DFT results

D03 Fe3Ga (Fm-3m), +2.25% shear strain between [001] and [110] by SevenNet-l3i5 (machine-learned potential) -> lowest Γ-point phonon frequency excluding acoustic modes (imaginary reported as negative) 144.7 cm⁻¹